First-principles data

Calculations on C₆H₂₂Br₄N₂Sn (P-1) with PBEsol+D3(BJ) yield a hole mass (harmonic mean over directions) of 2.770 m_e.
With r2SCAN-L, we obtain for BaNiC₂O₆ (R-3m) (remark: not the ground state) a hole mass (harmonic mean over directions) of 3.034 m_e and a largest spin moment on one atom of 1.697 μB.
With rev-vdW-DF2, we obtain for WTe2 (P-6m2) (-0.5% biaxial strain in the (0001) plane) (remark: doubtful) a hole mass (harmonic mean over directions) of 0.648 m_e.
With r2SCAN, we obtain for the gold indium sulfide AuInS₂ (P4₂/m) (remark: doubtful: it relaxed to a cell whose proportions differ from the given one's by over 8%) a hole mass (harmonic mean over directions) of 1.155 m_e.